| formula | symmetry | functional | result |
|---|---|---|---|
| AuCa$_{2}$P | R$\bar{3}$m | r²SCAN+rVV10 | m$_{e}$* (DOS) 0.54 m0; effective conduction band density of states (300 K) 1e+19 cm^-3; energy difference between the first and second conduction bands 1.30 eV; effective hole mass 2.3 m0; DOS effective mass m*$_{DOS}$ (holes) 4.0 m0; hole effective density of states (Nv) at 300 K 2e+20 cm^-3 |
| Rb8Bi2Se | Immm | r²SCAN+rVV10 | m$_{e}$* (DOS) 0.15 m0; effective conduction band density of states (300 K) 1.5e+18 cm^-3; energy difference between the first and second conduction bands 1.26 eV; effective hole mass 2.6 m0; DOS effective mass m*$_{DOS}$ (holes) 3.4 m0; hole effective density of states (Nv) at 300 K 1.6e+20 cm^-3 |
| Mg$_{3}$AgK$_{4}$F$_{12}$ | Im$\bar{3}$m | DFT (r2SCAN) | m$_{e}$* (DOS) 7.5 m0; effective conduction band density of states (300 K) 5.2e+20 cm^-3; splitting between the lowest CB and the next like-spin CB 4.83 eV; energy separation to the opposite-spin conduction band minimum 4.81 eV; effective hole mass 20 m0; DOS effective mass m*$_{DOS}$ (holes) 11 m0 |
| CoPdF6 | R-3 | r²SCAN+U | m$_{e}$* (DOS) 8.9 m0; effective conduction band density of states (300 K) 6.7e+20 cm^-3; splitting between the lowest CB and the next like-spin CB 0.17 eV; energy separation to the opposite-spin conduction band minimum 0.03 eV; effective hole mass 6.3 m0; DOS effective mass m*$_{DOS}$ (holes) 16 m0 |
| CrPbCsF$_{6}$ | Imma | r²SCAN+U | m$_{e}$* (DOS) 11 m0; effective conduction band density of states (300 K) 8.8e+20 cm^-3; splitting between the lowest CB and the next like-spin CB 0.64 eV; effective hole mass 5.8 m0; DOS effective mass m*$_{DOS}$ (holes) 4.0 m0; hole effective density of states (Nv) at 300 K 2e+20 cm^-3 |
| WLa$_{2}$O$_{6}$ | Pbca | DFT (r2SCAN) | m$_{e}$* (DOS) 3.9 m0; effective conduction band density of states (300 K) 1.9e+20 cm^-3; energy difference between the first and second conduction bands 0.00 eV; effective hole mass 5.0 m0; DOS effective mass m*$_{DOS}$ (holes) 6.9 m0; hole effective density of states (Nv) at 300 K 4.5e+20 cm^-3 |
| MnCeRbTe$_{3}$ | Cmcm | r²SCAN+rVV10 | m$_{e}$* (DOS) 18 m0; effective conduction band density of states (300 K) 1.9e+21 cm^-3; splitting between the lowest CB and the next like-spin CB 0.00 eV; DOS effective mass m*$_{DOS}$ (holes) 27 m0; hole effective density of states (Nv) at 300 K 3.6e+21 cm^-3; valence-band separation E$_{v1}$ − E$_{v2}$ within the VBM spin channel 0.00 eV |
| PbNaRb$_{3}$O$_{4}$ | P2$_{1}$/c | DFT (r2SCAN) | m$_{e}$* (DOS) 0.48 m0; effective conduction band density of states (300 K) 8.4e+18 cm^-3; energy difference between the first and second conduction bands 0.88 eV; effective hole mass 19 m0; DOS effective mass m*$_{DOS}$ (holes) 15 m0; hole effective density of states (Nv) at 300 K 1.5e+21 cm^-3 |